Compound; Symmetry; Method; Result
AlB2Ni6; Immm; r2SCAN; "unscreened free-electron (Drude) plasma energy 2.75 eV; lowest of the three principal unscreened plasma energies 2.32 eV; ħω of the lowest plasmon 21.22 eV; −Re(ε)/Im(ε) at a wavelength of 633 nm 0.25; absorptance averaged over the solar spectrum in the opaque limit 37 %; daylight transmission at 10 nm thickness 23 %"
MgIn5; C2/m; r2SCAN; "unscreened free-electron (Drude) plasma energy 8.36 eV; lowest of the three principal unscreened plasma energies 8.19 eV; ħω of the lowest plasmon 11.19 eV; −Re(ε)/Im(ε) at a wavelength of 633 nm 2.8; absorptance averaged over the solar spectrum in the opaque limit 10 %; daylight transmission at 10 nm thickness 14 %"
Hf4Ir3Pd; Pm; r2SCAN; "unscreened free-electron (Drude) plasma energy 3.33 eV; lowest of the three principal unscreened plasma energies 3.14 eV; ħω of the lowest plasmon 13.70 eV; absorptance averaged over the solar spectrum in the opaque limit 47 %; daylight transmission at 10 nm thickness 27 %; hyperbolic bandwidth 0.00 eV"
Ga5SnZn2; Immm; r2SCAN; "unscreened free-electron (Drude) plasma energy 7.95 eV; lowest of the three principal unscreened plasma energies 7.52 eV; ħω of the lowest plasmon 13.52 eV; −Re(ε)/Im(ε) at a wavelength of 633 nm 1.5; absorptance averaged over the solar spectrum in the opaque limit 13 %; daylight transmission at 10 nm thickness 8 %"